Simulation summary

Ta4N5 (space group I4/m)
functional: phonons alone in PBEsol, at 300 K
electron mean free path at 300 K: 4.7 nm

hexagonal Sc3P2Te (space group P63/mmc)
functional: the Boltzmann equation for a metal (on r²SCAN's electron-phonon coupling, with PBEsol's spin-orbit correction)
electron mean free path at 300 K: 14.8 nm
intrinsic (phonon-limited) resistivity ρe-ph at T = 300 K (r²SCAN plus SOC correction, if any): 18.65 uOhm cm
r2SCAN resistivity of a square wire of width 8 nm at 300 K, including any spin-orbit correction: 26.5 uOhm cm
τ_Drude (300 K, r2SCAN, SOC-corrected where applicable): 28.3 fs
resistivity anisotropy ρ_max/ρ_min (r2SCAN, with any spin-orbit correction): 46.74
phonon-limited resistivity at 300 K along the most conductive direction (r2SCAN, with any spin-orbit correction): 12.56 uOhm cm

tetragonal Sc2Mg2Ag (space group I4/mmm)
functional: phonons alone in PBEsol, at 300 K
electron mean free path at 300 K: 4.7 nm

orthorhombic Ti3GeC (space group Cmcm)
functional: phonons alone in PBEsol, at 300 K
electron mean free path at 300 K: 5.1 nm

hexagonal Hf5CuSb3 (space group P63/mcm)
functional: the Boltzmann equation for a metal (on r²SCAN's electron-phonon coupling, with PBEsol's spin-orbit correction)
electron mean free path at 300 K: 4.9 nm
phonon-limited electrical resistivity at 300 K: 54.06 uOhm cm
r2SCAN resistivity of a square wire of width 8 nm at 300 K, including any spin-orbit correction: 38.8 uOhm cm
τ_Drude (300 K, r2SCAN, SOC-corrected where applicable): 11.3 fs
resistivity anisotropy ρ_max/ρ_min (r2SCAN, with any spin-orbit correction): 3.43
phonon-limited resistivity at 300 K along the most conductive direction (r2SCAN, with any spin-orbit correction): 28.51 uOhm cm

tetragonal Ru2Al3 (space group I4/mmm)
functional: phonons alone in PBEsol, at 300 K
electron mean free path at 300 K: 21.2 nm

tetragonal Pd8In2As (space group P4/mmm)
functional: phonons alone in PBEsol, at 300 K
electron mean free path at 300 K: 19.7 nm

Zr2CuSi4 (space group Cmcm)
functional: phonons alone in r²SCAN, at 300 K
electron mean free path at 300 K: 9.7 nm